Computed values

With PBEsol ΔSCF on r2SCAN+rVV10 geometries, we obtain for a surface Ru atom (bonded to H, O and 9 Ru, and to C of the adsorbate; 1.0 Å below the adsorbate-free surface's top heavy atom) beside the adsorbed product of the step Pt(MeCp)Me3 → C9H15Pt* + H* (Pt(MeCp)Me3 dissociates at a C-H bond of the ring's methyl) on Ru(0001)-(2×2) with 0.25 ML of O in hcp sites (coverage 0.99 per nm²) (remark: its lab check passed, but had no case like this; the product may have lower forms) a Ru 3d5/2 core-level binding energy relative to EF (calibrated against one experimental peak) of 280.09 eV and a binding energy offset of the ruthenium 3d5/2 photoemission peak from the substrate's own peak of 0.10 eV.